First-principles data

r²SCAN predicts that Ti8C4O3 [R-3m] has a γ (most stable face and termination) of 1.68 J m⁻² and a work function of the most stable termination of the lowest-energy surface of 2.93 eV. HSE06 predicts that Ag3ZnF6 (silver zinc fluoride) [P21/c, #14] (remark: without spin-orbit coupling) has a valence-band Nv*K* at the HSE06 level of 0.6, a hole mass mh along the lowest-mass direction with the HSE06 hybrid functional of 13.25 m₀, a minimum same-k energy spacing between the topmost valence band and the next near the valence band maximum in HSE06 of 0.00 eV, an assured HSE06 complexity factor for holes of 0.6 and an assured hole density-of-states effective mass (HSE06) of 12.40 m₀. r²SCAN gives a neutral Zn vacancy (VZn) in ordered Hg0.25Zn0.75Te [Pmn21, #31] a change in net magnetic moment per vacancy of 0.00 Bohr magnetons. r²SCAN predicts that HfSi2O6 [Ibam, #72] has a modulus of rigidity (G) of 14 GPa and a modulus of elasticity of 36 GPa. r2SCAN+U predicts that NaBi2FeO6 (sodium bismuth iron oxide) [R3, #146] has a modulus of rigidity (G) of 49 GPa and a modulus of elasticity of 127 GPa. r²SCAN gives CaSc2Cu4Si4 (calcium scandium copper silicide) [Immm, #71] a magnetic moment per atom of 0.0 μB/atom. the study of adsorption in BEEF-vdW (on RPBE's structures) gives the (001) surface of Nb3Te2 [I4/mmm] (slab: large) a σ_BEEF-vdW(ΔE_ads(H)) of 0.13 eV. r2SCAN+rVV10, against HSE06's band edges gives Se in an interstitial position (Se_i) in AgCu3In4Te8 (silver copper indium telluride) [P1, #1] a donor CTL below the CB minimum of 0.92 eV and a depth of the defect's deepest level from the nearer band edge of 0.08 eV. r²SCAN gives KGaGe (potassium gallium germanide) [P63/mmc, #194] a lowest energy change on exchanging the positions of two dissimilar atoms of 0.47 eV. r²SCAN predicts that the (010) facet of Fe-Co compound Fe2Co [Cmcm, #63] has a vacuum work function of 5.0 eV. HSE06 gives CaLaAlO4 (calcium lanthanum aluminum oxide) [Cmcm, #63] a calculated minimum direct band gap of 4.76 eV. r²SCAN gives the (112) surface of Sc2PdGa8 [P4/mmm] a surface energy per unit area of 0.9 J m⁻². band alignment in G0W0 (on r2SCAN's bands) gives a (101)-oriented KBaPS4 surface [Pnma, #62] (remark: about 0.7 eV more on a face of like energy) an ionisation potential of the most stable crystal face from one-shot GW of 6.21 eV and an electron affinity χ at the G_0W_0 level of 1.91 eV. r2SCAN+rVV10 gives TbBiTe3 (terbium bismuth telluride) [R3m, #160] (remark: 4f moments left out) a magnetic moment per atom of 0.0 μB/atom. r²SCAN predicts that LiZr15N16 (lithium zirconium nitride) [Im-3m, #229] (spin-restricted) has a volume per atom of 12 Å³ per atom. r2SCAN+U+rVV10 gives ZnMnGeO4 [P4322, #95] a magnetic moment per atom of 0.0 μB/atom.